Computed values

Q: What does RPBE-D3//r2SCAN+rVV10 give for HNMe2 adsorbed on α-quartz SiO2(10-10) with 7.6 vicinal silanols per nm² (coverage 0.76 per nm², reacted: C2H8N (with H from the surface, unbound)) (remark: the same calculation in r2SCAN+rVV10 missed its lab check; other products may be lower)?
A: The reactive adsorption energy relative to the gas-phase molecule (negative = exothermic) is -0.93 eV.